ZnSnAsSb in I2_12_12_1, #24, Al atom occupying a Sn lattice site, 1 out of 8
functional: GGA-PBEsol
substitution energy: -0.25 eV

Pt3TaTeSe7 in Pm
functional: rVV10
electronic density of states near the Fermi level (within about 0.4 eV): 0.402 states/eV per atom